| formula | space group | theory | V/N [Å³ per atom] |
|---|---|---|---|
| In₅Te | #65 | r2SCAN meta-GGA | 28.5 |
| Sr₂Pd₄Al₅ | #62 | r2SCAN meta-GGA | 19.7 |
| RbTlY₂S₄ | #187 | r2SCAN+rVV10 | 26.3 |
| La2Co2In | Cmmm | r2SCAN meta-GGA | 24.0 |
| LiRuTeO6 | P42nm | r2SCAN meta-GGA | 10.6 |
| CdGa₂Te₂Se₂ | #5 | r2SCAN+rVV10 | 28.8 |
| Sr₃Mn₂AlO₉ | #164 | r2SCAN+U | 11.0 |
| La₂FeAl | #8 | r2SCAN meta-GGA | 27.9 |